Computed values

formula, space group, system, method, mean distance to the nearest neighbour [Å], distance between the film's outermost nuclei [Å], shortest distance between two atoms [Å]
MgCuP(11-20) surface, P63mc, slab thickness = 9.9 Å, HSE06, 2.397, 9.272, 2.231